DFT results

formula & theory & remark & result \\
\hline
amorphous Zr75Ni25 & DFT-r2SCAN & a learned potential made the glass; this method failed its lab check & thermal conductivity κ at 100 K 2.06 W m-1 K-1; thermal conductivity κ at 150 K 2.90 W m-1 K-1; thermal conductivity κ at 200 K 3.72 W m-1 K-1; thermal conductivity κ at 250 K 4.52 W m-1 K-1; thermal conductivity κ at 400 K 6.94 W m-1 K-1; thermal conductivity κ at 500 K 8.56 W m-1 K-1 \\
amorphous Ca$_{40}$Zr$_{40}$Cu$_{20}$ & DFT-r2SCAN & a learned potential made the glass; the alloy has partly unmixed; this method failed its lab check & thermal conductivity κ at 600 K 8.97 W m-1 K-1 \\
amorphous Ni$_{50}$Ta$_{12}$B$_{38}$ (at.%) & DFT-r2SCAN & a learned potential made the glass; this method failed its lab check & thermal conductivity κ at 100 K 1.78 W m-1 K-1; thermal conductivity κ at 150 K 2.55 W m-1 K-1; thermal conductivity κ at 200 K 3.28 W m-1 K-1; thermal conductivity κ at 250 K 4.00 W m-1 K-1; thermal conductivity κ at 400 K 6.07 W m-1 K-1; thermal conductivity κ at 500 K 7.42 W m-1 K-1 \\
amorphous Zr80B20 & DFT-r2SCAN & a learned potential made the glass; this method failed its lab check & thermal conductivity κ at 100 K 1.91 W m-1 K-1; thermal conductivity κ at 150 K 2.69 W m-1 K-1; thermal conductivity κ at 200 K 3.44 W m-1 K-1; thermal conductivity κ at 250 K 4.18 W m-1 K-1; thermal conductivity κ at 400 K 6.42 W m-1 K-1; thermal conductivity κ at 500 K 7.94 W m-1 K-1 \\
amorphous W$_{57}$Cu$_{43}$ (at.%) & DFT-r2SCAN & a learned potential made the glass; the alloy has partly unmixed; some cells are partly ordered; this method failed its lab check & thermal conductivity κ at 100 K 2.10 W m-1 K-1; thermal conductivity κ at 150 K 2.97 W m-1 K-1; thermal conductivity κ at 200 K 3.81 W m-1 K-1; thermal conductivity κ at 250 K 4.64 W m-1 K-1; thermal conductivity κ at 400 K 7.13 W m-1 K-1; thermal conductivity κ at 500 K 8.82 W m-1 K-1 \\
amorphous Ni$_{44}$Pt$_{16}$Au$_{15}$P$_{25}$ (at.%) & DFT-r2SCAN & a learned potential made the glass; this method failed its lab check & thermal conductivity κ at 600 K 9.32 W m-1 K-1 \\
amorphous Ni$_{61}$Si$_{39}$ (at.%) & DFT-r2SCAN & a learned potential made the glass; this method failed its lab check & thermal conductivity κ at 600 K 8.88 W m-1 K-1 \\
amorphous Ni70B30 & DFT-r2SCAN & a learned potential made the glass; this method failed its lab check & thermal conductivity κ at 600 K 14.3 W m-1 K-1 \\
amorphous W$_{68}$Ti$_{17}$Al$_{15}$ (at.%) & DFT-r2SCAN & a learned potential made the glass; some cells are partly ordered; this method failed its lab check & thermal conductivity κ at 100 K 1.89 W m-1 K-1; thermal conductivity κ at 150 K 2.68 W m-1 K-1; thermal conductivity κ at 200 K 3.46 W m-1 K-1; thermal conductivity κ at 250 K 4.23 W m-1 K-1; thermal conductivity κ at 400 K 6.53 W m-1 K-1; thermal conductivity κ at 500 K 8.08 W m-1 K-1 \\
amorphous W$_{70}$C$_{30}$ & DFT-r2SCAN & a learned potential made the glass; this method failed its lab check & thermal conductivity κ at 600 K 9.80 W m-1 K-1 \\
amorphous W$_{61}$Ni$_{39}$ (at.%) & DFT-r2SCAN & a learned potential made the glass; some cells are partly ordered; this method failed its lab check & thermal conductivity κ at 600 K 11.4 W m-1 K-1 \\
amorphous Mo72B28 & DFT-r2SCAN & a learned potential made the glass; this method failed its lab check & thermal conductivity κ at 100 K 2.26 W m-1 K-1; thermal conductivity κ at 150 K 3.23 W m-1 K-1; thermal conductivity κ at 200 K 4.16 W m-1 K-1; thermal conductivity κ at 250 K 5.08 W m-1 K-1; thermal conductivity κ at 400 K 7.84 W m-1 K-1; thermal conductivity κ at 500 K 9.70 W m-1 K-1 \\
amorphous W50Nb32Ni18 & DFT-r2SCAN & a learned potential made the glass; some cells are partly ordered; this method failed its lab check & thermal conductivity κ at 100 K 2.34 W m-1 K-1; thermal conductivity κ at 150 K 3.35 W m-1 K-1; thermal conductivity κ at 200 K 4.33 W m-1 K-1; thermal conductivity κ at 250 K 5.29 W m-1 K-1; thermal conductivity κ at 400 K 8.18 W m-1 K-1; thermal conductivity κ at 500 K 10.1 W m-1 K-1 \\
amorphous Ni$_{63}$Ir$_{28}$P$_{9}$ (at.%) & DFT-r2SCAN & a learned potential made the glass; some cells are partly ordered; this method failed its lab check & thermal conductivity κ at 600 K 15.5 W m-1 K-1 \\
amorphous Zr64Si36 & DFT-r2SCAN & a learned potential made the glass; this method failed its lab check & thermal conductivity κ at 100 K 1.55 W m-1 K-1; thermal conductivity κ at 150 K 2.18 W m-1 K-1; thermal conductivity κ at 200 K 2.77 W m-1 K-1; thermal conductivity κ at 250 K 3.36 W m-1 K-1; thermal conductivity κ at 400 K 5.14 W m-1 K-1; thermal conductivity κ at 500 K 6.35 W m-1 K-1 \\
amorphous Ti42N36Zr22 & DFT-r2SCAN & a learned potential made the glass; this method failed its lab check & thermal conductivity κ at 600 K 6.69 W m-1 K-1 \\